crystal	space group	case	theory	DOS near E$_F$ (about ±0.4 eV) [states/eV per atom]
Ni6Cu3Sn2Sb	P-3m1	-	r²SCAN+rVV10	0.519
Pt$_2$K$_3$O$_4$	Cmcm	neutral vacant Pt site (site 2 of 2), 36-atom cell	DFT (PBEsol)	0.668